Computed values

α-cristobalite SiO₂(101) with a single-silanol density of 4.9 nm⁻², loss peak (mostly the O-H stretch of OH bonded to Si) in the infrared difference spectrum (after less before, reacting groups only, field normal to the surface, 20 cm-1 line width) of the step O-H* + InMe3 → O-InMe2* + CH4, 1.6 nm² supercell | r2SCAN+rVV10 (remark: not checked against measurements; the product may have lower forms) | infrared intensity lost (per cell, as that of one line of the same height) 8.9 km/mol
surface-fluorinated α-Al₂O₃(0001), 10.2 F nm⁻², reaction Al(CH3)* + F* + CH4(g) → Al(CH3)2* + HF(g) at a top Al atom (originally bonded to 3 F and 3 O), after surface restructuring, in a cell of 1.37 nm² | ωB97M-V//r2SCAN+rVV10 (remark: not checked against measurements; a state may be metastable; the starting site has a lower form; the surface has many rebuilt forms, and lower ones may exist) | reaction energy of the ligand's uptake 3.09 eV
ScAl7N8 [Cm], Fe on Al's site, an ordered alloy, on the 2a site with 4 N neighbours at a mean 1.91 Å | r2SCAN with HSE06 band edges (remark: less sure for a partly filled d or f shell; the host's gap may be too narrow; this method missed its lab check) | transition level above valence band (+2/+1) 0.60 eV | transition level below conduction band (+2/+1) 4.75 eV | transition level above valence band (+1/0) 1.05 eV | transition level below conduction band (+1/0) 4.30 eV | transition level above valence band (0/-1) 3.52 eV | transition level below conduction band (0/-1) 1.82 eV
InGaZnO₄ (amorphous, quench rate = 3 K/ps), O atom (bonded to 1 Ga and 2 Zn; 3.66 Å from the defect) at an O vacancy (charge +2; the missing O was bonded to 1 In, 1 Ga and 2 Zn; nearest metals Ga at 1.9 Å, In at 2.1 Å, Zn at 2.5 Å, Zn at 2.5 Å and In at 3.7 Å) | HSE06 on r2SCAN geometries (remark: such values missed their lab check; a learned potential made the glass) | quadrupole coupling C_Q of ¹⁷O 5.38 MHz
C54 titanium disilicide [Fddd, #70], interstitial helium diffusion, path: the lowest for long-range travel | RPBE (remark: not checked against measurements) | migration barrier 0.22 eV
aqueous-phase reaction VOF₂(OH)(H₂O)₂ → VO₂F₂⁻ + 2 H₂O + H⁺ | ωB97M-V/C-PCM//B3LYP-D4 with no outer waters and a literature proton hydration energy (remark: the same calculation in ωB97M-V/SMD missed its lab check) | pKa at 25 °C -5.4
amorphous indium gallium oxide with an atomic In:Ga ratio of 3:1, In atom (bonded to 6 O; 2.18 Å from the defect) at an O vacancy (charge +2; the missing O was bonded to 3 In; nearest metals In at 2.2 Å, In at 2.3 Å, In at 2.3 Å, In at 3.6 Å and In at 3.6 Å) | r²SCAN (remark: such values missed their lab check, which had only other elements; a learned potential made the glass) | quadrupole coupling C_Q of ¹¹⁵In 107 MHz | field-gradient asymmetry η 0.40
an isolated pair of neutral Sc and Hg atoms, lowest electronic state found, spin-unrestricted | scalar-relativistic r2SCAN | net number of unpaired spins (0.3 Å apart) 3 | net number of unpaired spins (0.35 Å apart) 1 | net number of unpaired spins (0.4 Å apart) 1 | net number of unpaired spins (0.45 Å apart) 1 | net number of unpaired spins (0.5 Å apart) 3 | net number of unpaired spins (0.6 Å apart) 5
slab of Si(100)-(2×1) with each dimer atom capped by one H and HF subsequently added at an areal density of 3.4 nm⁻², recoil ejection of SiF3 from the surface, SiF₃ with 1 Si-Si bond to the surface given 4.776 eV of translational energy straight out along the normal, its Si starting 1.08 Å under the highest atom, single run in a 1.18 nm² cell at 0 K | r2SCAN molecular dynamics | largest displacement in the slab (as the SiF3 comes clear) 0.96 Å
gas-phase reaction Rh(MeCp)(chd) + NH3 → Rh(NH2)(chd) + MeCpH, chd: 1,3-cyclohexadiene | ωB97M-V//PBE0-D3(BJ) (remark: not checked against measurements; the saddle lies below the separated products; the barrier from the reactants' complex may be much higher) | activation enthalpy at 298 K (one step, from separated reactants) 169.9 kJ/mol | Gibbs energy of activation at 298 K and 1 bar (one step, from separated reactants) 215 kJ/mol | Gibbs energy of activation at 500 K and 1 bar (one step, from separated reactants) 247 kJ/mol | Gibbs energy of activation at 700 K and 1 bar (one step, from separated reactants) 278 kJ/mol
wz-AlN with a cation-site Gd concentration of 8.33%, (0001)-oriented film at -3% epitaxial strain, biaxial, one Al₄₄Gd₄N₄₈ special quasirandom structure, uniform switching through the hexagonal layered (h-BN-type) phase | LDA | spontaneous polarization (half the charge switched along c) 144.2 μC/cm²
CrB-type YGe [Cmcm, #63], r2SCAN-optimized geometry with lattice parameters c < a < b | HSE | ballistic conductance per area (across the (001) plane) 0.680 ×10¹⁵ S/m² | ballistic conductance per area (across the (100) plane) 0.169 ×10¹⁵ S/m² | ballistic conductance per area (across the (010) plane) 0.269 ×10¹⁵ S/m² | ballistic conductance per area (across the (110) plane) 0.193 ×10¹⁵ S/m² | ballistic conductance per area (across the (101) plane) 0.510 ×10¹⁵ S/m² | ballistic conductance per area (across the (011) plane) 0.641 ×10¹⁵ S/m²
an antiparallel bilayer of SnSe2 midway between AbC AcB and AbC BaC stacking, at -4% biaxial strain, sites lettered from the bottom, anions in capitals | r2SCAN+rVV10 (remark: not checked against measurements) | energy relative to AbC AcB stacking 14.73 meV per unit cell | interlayer spacing between the facing atomic planes 3.315 Å
slab model of the orthorhombic Pca21 Hf₀.₅Zr₀.₅O₂ (111) surface (free-standing, 5 cation layers), P ∥ c, alt. Hf/Zr planes, O swapped for NH on both sides, 2 per side per 45 Å² | r2SCAN+rVV10 (remark: not checked against measurements) | spacing between cation layers 1 and 2 (counted from the polarization's positive face) 2.954 Å | spacing between cation layers 2 and 3 (counted from the polarization's positive face) 2.965 Å | spacing between cation layers 3 and 4 (counted from the polarization's positive face) 2.966 Å | spacing between cation layers 4 and 5 (counted from the polarization's positive face) 2.894 Å
amorphous oxide with a metal composition of In:Ga:Zn = 1:2:1, Zn atom (with a share of the trapped electrons; neighbours O at 2.00, 2.02 and 2.14 Å; nearest metal Ga at 2.45 Å; 2.73 Å from the defect) at interstitial H (charge -1; as a hydroxyl; nearest metals Ga at 2.5 Å, Ga at 2.6 Å, Ga at 2.6 Å, Ga at 2.6 Å and In at 2.6 Å) | HSE06 ΔSCF on r2SCAN geometries (remark: not checked against measurements; a learned potential made the glass; metals trap two of the electrons, and in HSE06 such forms are almost never as stable as charge +1; without the cell's charged background, about 0.2 eV higher per unit of positive charge) | core-level Zn 2p binding-energy shift (relative to its element's mean in the defect-free film) -0.39 eV
ScRu6P4 [P-6m2], r2SCAN structure | LAK + Boltzmann transport with a constant relaxation time (remark: the same calculation in r2SCAN missed its lab check on Hall coefficients for a constant mean free path; a component's sign depends on the scattering that is assumed; so anisotropic that a polycrystal's value can lie far from the mean) | ordinary weak-field Hall coefficient at 295 K (negative if electron-like) (field along a) -1.24 ×10⁻¹⁰ m³/C | ordinary weak-field Hall coefficient at 295 K (negative if electron-like) (field along c) 4.76 ×10⁻¹⁰ m³/C | ordinary weak-field Hall coefficient at 295 K (negative if electron-like) (averaged over directions) 0.762 ×10⁻¹⁰ m³/C